When Os4Pd2P3 [#139] is calculated with r2SCAN meta-GGA, the enthalpy of formation is -0.16 eV atom⁻¹.